{"formula": "monoclinic Bi1 In1 S6 Sb2", "sg": "Cm", "xc": "HSE06+D3(BJ)", "computed direct gap Eg,dir [eV]": 1.550}
{"formula": "trigonal Al2 B6 N5 P3", "sg": "P3m1", "case": "-1.5% biaxial strain in the (0001) plane", "xc": "TASK", "computed direct gap Eg,dir [eV]": 1.330}